Within DFT (PBE), ordered Mg0.5Zn0.5O [P3m1] (P3m1 ordering, 25% unlike pairs) is found to have an energy relative to the P3m1 order with 38% unlike pairs of 1.734 meV/atom. Within DFT (LDA), HfSSe [P-3m1] (P-3m1 ordering, 12% unlike pairs) (remark: doubtful: it includes the strain energy of another functional's geometry) is found to have an energy relative to the P3m1 order with 38% unlike pairs of 2.299 meV/atom.